First-principles data

Crystal, Space group, Functional, Result
Pd4Mg3Sc, "P4/mmm, No. 123", r2SCAN meta-GGA, Mg–Pd nearest-neighbor distance 2.75 Å; Sc–Pd nearest-neighbor distance 2.78 Å
UAc2Ba3As6, "C2/m, No. 12", r²SCAN+rVV10, U–As nearest-neighbor distance 2.82 Å; Ac–As nearest-neighbor distance 3.17 Å; Ba–As nearest-neighbor distance 3.27 Å
Zr2MnK3S6, "C2/m, No. 12", r2SCAN meta-GGA, Zr–S nearest-neighbor distance 2.61 Å; Mn–S nearest-neighbor distance 2.64 Å; K–S nearest-neighbor distance 3.11 Å
BiGeF5, "P1, No. 1", r2SCAN meta-GGA, Ge–F nearest-neighbor distance 1.84 Å; Bi–F nearest-neighbor distance 2.15 Å
La3YTe6, P21/c, r²SCAN+rVV10, Y–Te nearest-neighbor distance 3.01 Å; La–Te nearest-neighbor distance 3.14 Å
Al3Ga4MgSr2, "P-4m2, No. 115", r2SCAN meta-GGA, Ga–Al nearest-neighbor distance 2.55 Å; Mg–Ga nearest-neighbor distance 2.71 Å; Sr–Al nearest-neighbor distance 3.37 Å
Zr13Co2, P-1, r2SCAN meta-GGA, Zr–Co nearest-neighbor distance 2.51 Å; dNN(Zr–Zr) 2.99 Å
Bi2PdSc6, "P-62m, No. 189", r2SCAN meta-GGA, Sc–Pd nearest-neighbor distance 2.73 Å; Sc–Bi nearest-neighbor distance 3.06 Å
NpEu2SrO6, "C2/m, No. 12", r2SCAN meta-GGA, Np–O nearest-neighbor distance 2.11 Å; Eu–O nearest-neighbor distance 2.40 Å; Sr–O nearest-neighbor distance 2.40 Å
NiCo3Ti2, "R-3m, No. 166", r2SCAN meta-GGA, dNN(Co–Co) 2.33 Å; Co–Ni nearest-neighbor distance 2.40 Å; Ti–Co nearest-neighbor distance 2.74 Å
K3CsTe2, "Pmc21, No. 26", r²SCAN+rVV10, K–Te nearest-neighbor distance 3.37 Å; Cs–Te nearest-neighbor distance 3.80 Å
AuPt9Pd2, "P4/mmm, No. 123", r2SCAN meta-GGA, Pd–Pt nearest-neighbor distance 2.77 Å; dNN(Pt–Pt) 2.77 Å; Pt–Au nearest-neighbor distance 2.79 Å
VCu2AgSe4, "P-42m, No. 111", r2SCAN meta-GGA, V–Se nearest-neighbor distance 2.36 Å; Cu–Se nearest-neighbor distance 2.38 Å; Ag–Se nearest-neighbor distance 2.61 Å
Ag2FeCrO4, P-3m1, r²SCAN+U, Cr–O nearest-neighbor distance 2.00 Å; Fe–O nearest-neighbor distance 2.03 Å; Ag–O nearest-neighbor distance 2.09 Å
SnInAu, "P42/mmc, No. 131", r2SCAN meta-GGA, Au–In nearest-neighbor distance 2.88 Å; Au–Sn nearest-neighbor distance 2.88 Å
Ir6RhTi5, "Immm, No. 71", r2SCAN meta-GGA, Ti–Ir nearest-neighbor distance 2.56 Å; Ti–Rh nearest-neighbor distance 2.67 Å
Bi2SnSr, "P4/mmm, No. 123", r²SCAN+rVV10, Sn–Bi nearest-neighbor distance 3.47 Å; Sr–Bi nearest-neighbor distance 3.47 Å
HfBa2Se4, "P21/m, No. 11", r²SCAN+rVV10, Hf–Se nearest-neighbor distance 2.48 Å; Ba–Se nearest-neighbor distance 3.25 Å
Sn2PuInCl8, "P-1, No. 2", r²SCAN+U, Sn–Cl nearest-neighbor distance 2.52 Å; Pu–Cl nearest-neighbor distance 2.72 Å; In–Cl nearest-neighbor distance 3.12 Å
La5Ag2Sb, I4/mcm, r2SCAN meta-GGA, dNN(Ag–Ag) 3.16 Å; La–Ag nearest-neighbor distance 3.20 Å; La–Sb nearest-neighbor distance 3.36 Å
CoGe4, "P3121, No. 152", r2SCAN meta-GGA, Co–Ge nearest-neighbor distance 2.41 Å
AlIn2Pd4La, "R-3m, No. 166", r2SCAN meta-GGA, Pd–Al nearest-neighbor distance 2.53 Å; Pd–In nearest-neighbor distance 2.66 Å; La–Pd nearest-neighbor distance 3.21 Å
NbTlCsBr6, "C2/c, No. 15", r²SCAN+rVV10, Nb–Br nearest-neighbor distance 2.57 Å; Tl–Br nearest-neighbor distance 3.15 Å; Cs–Br nearest-neighbor distance 3.50 Å
FeNiPt3, C2/c, r2SCAN meta-GGA, Fe–Pt nearest-neighbor distance 2.63 Å; Ni–Pt nearest-neighbor distance 2.63 Å